Simulation summary

formula  system  functional  remark  result
the reaction BHN(CH3)2* → N(CH3)2* + BH* on Mo(111)  -  optB88-vdW//rev-vdW-DF2  not checked against measurements  reaction energy (each species adsorbed separately) 0.06 eV
W atom at the [1-210]-axis symmetric tilt grain boundary on the (10-11) plane of hcp Ru  one solute atom per 0.66 nm²  PBEsol  the same calculation in r2SCAN missed its lab check  segregation energy from a substitutional site in bulk Ru (negative if bound) (most stable site) -0.24 eV
amorphous SiO2 with 4.1×10¹⁴ OH/cm²  bis(ethylcyclopentadienyl)ruthenium adsorbed on a full inhibitor layer of trimethoxy(phenyl)silane (bound by SiPh(OMe)3 + H* → SiC8H11O2* + CH4O; 2.1 per nm²), less one molecule per cell,, 1.45 nm² cell  transition-state theory on rev-vdW-DF2//r2SCAN+rVV10  not checked against measurements; one patch of a glass that a learned potential made; the reference layer relaxed to a lower form; the slab has a lower form; with estimated vibrations  Arrhenius activation energy of molecular desorption (250 °C) 0.75 eV; log10 of the rate constant of molecular desorption in s⁻¹ (150 °C) 9.3; log10 of the rate constant of molecular desorption in s⁻¹ (250 °C) 11.0; log10 of the rate constant of molecular desorption in s⁻¹ (350 °C) 12.1
a-GaZnO (Ga:Zn = 5:1)  Ga atom (neighbours O at 1.85, 1.88 and 1.90 Å; nearest metal Ga at 2.97 Å; 1.68 Å from the defect) with the most spin in its sphere at an O vacancy (charge +1; the missing O was bonded to 3 Ga; nearest metals Ga at 1.7 Å, Ga at 1.8 Å, Ga at 2.3 Å, Ga at 3.4 Å and Ga at 3.4 Å)  HSE06 on r2SCAN geometries  not checked against measurements; a learned potential made the glass; this method's Ga and In couplings were 30 to 70% too small in two measured radicals; the isotropic part lacks core polarization; this form is never the stable one in HSE06  isotropic ⁶⁹Ga hyperfine coupling 2104 MHz; principal ⁶⁹Ga hyperfine value (smallest in size) 2032 MHz; principal ⁶⁹Ga hyperfine value (middle in size) 2034 MHz; principal ⁶⁹Ga hyperfine value (largest in size) 2246 MHz